First-principles data

MS-B86bl gives CaFeO2Cl (C2/m) a net moment of 1.00 μB per atom.

DFT-PBEsol gives RhNi4 (I4/m) a net moment of 0.69 μB per atom.

DFT-r2SCAN gives the (11-20) facet of Mn-Fe-Ni compound MnFe2Ni (R-3m) (7.3 Å film) a net moment of 2.61 μB per atom.

HISS predicts that Fe4Pt4Ni (I4/mmm) has a net moment of 1.64 μB per atom.

GAM predicts that the Pt-Co-Al compound PtCo5Al6 (Cmmm) has a net moment of 0.16 μB per atom.

PBEsol+SOC predicts that the (101) surface of CeRuAsO (P4/nmm) (10.8 Å film) has a net moment of 0.12 μB per atom.

vdW-DF2 predicts that CrMn2Ga (P4/mmm) (remark: doubtful) has a net moment of 0.64 μB per atom.

DFT-r2SCAN predicts that terbium aluminum germanide (TbAl2Ge2) (P-3m1) has a net moment of 1.16 μB per atom.

DFT-r2SCAN predicts that the (110) facet of neptunium selenide (NpSe) (Fm-3m) (8.0 Å film) has a net moment of 2.24 μB per atom.

TASK predicts that the (100) surface of UOS (P4/nmm) (9.4 Å film) has a net moment of 0.67 μB per atom.

DFT-r2SCAN predicts that uranium ruthenium silicide (URu2Si2) (I4/mmm) (remark: not the ground state) has a net moment of 0.46 μB per atom.

DFT-HSE06 gives the Sc-Zr-Co compound ScZrCo2 (Fm-3m) (remark: doubtful) a net moment of 0.29 μB per atom.

r2SCAN+rVV10 predicts that the (11-20) surface of Cs2NaMnH6 (P-3m1) (6.2 Å film) has a net moment of 0.20 μB per atom.

PBEsol+SOC gives the (001) surface of LaFeSi2 (Cmcm) (4.0 Å film) a net moment of 0.40 μB per atom.

DFT-HSE06 gives a (0001)-oriented slab of Eu-Hg compound EuHg3 (about 8 Å thick, with Cd for the outermost Eu) a net moment of 0.68 μB per atom.

DFT (LDA) gives a two-dimensional structure of niobium manganese sulfide (NbMn2S6) (C2/m) (2 layers) a net moment of 0.56 μB per atom.

DFT-r2SCAN gives the Ti-Fe-Co-Ir compound Ti6Fe2CoIr3 (I4mm) a net moment of 0.26 μB per atom.

SOGGA gives the Ir-Pt-Ni compound Ir5Pt3Ni2 (Cm) a net moment of 0.05 μB per atom.

DFT-HSE06 predicts that nickel cobalt germanide (NiCo2Ge2) (P-6m2) (remark: not the ground state) has a net moment of 0.57 μB per atom.

DFT-HSE06 predicts that the (10-10) facet of barium gadolinium oxide (BaGdO3) (R-3c) (7.1 Å film) has a net moment of 1.20 μB per atom.

DFT-r2SCAN gives the (110) surface of MnFe3CoNi (P4mm) (3.5 Å film) a net moment of 2.62 μB per atom.

DFT-r2SCAN gives the (110) facet of tetrataenite (FeNi) (8.7 Å film) a net moment of 1.80 μB per atom.

DFT-PBEsol predicts that the (100) facet of iron oxide (Fe5O8) (C2/m) (9.5 Å film) has a net moment of 1.07 μB per atom.

DFT-r2SCAN predicts that the Co-Ga-In compound Co3GaIn3 (R-3m) has a net moment of 0.23 μB per atom.